DFT-PBE predicts that GeZr2O6 (I4/mmm) has a calculated E_gap of 0.0 eV. DFT-HSE06 gives CuO (P63mc) a calculated E_gap of 0.0 eV. DFT-r2SCAN predicts that P2PbSi (R3m, #160) (external pressure of 8 GPa) has a calculated E_gap of 0.0 eV. SCAN predicts that WVS2Se2 (P3m1) (-2% biaxial strain in the (0001) plane) has a calculated E_gap of 0.0 eV. PBE+U gives GdTlZn (P6_3/mmc, #194) a calculated E_gap of 0.0 eV. HSE06@PBE gives KTlAl2F8 (Cmmm) (+2% biaxial strain in the (001) plane) a calculated E_gap of 6.4 eV. DFT-PBEsol gives CuLa4O8Pd (C2/m, #12) a calculated E_gap of 0.0 eV. DFT-PBEsol predicts that BaBiFeO6Pb (F-43m, #216) (ferromagnetic) has a calculated E_gap of 0.0 eV.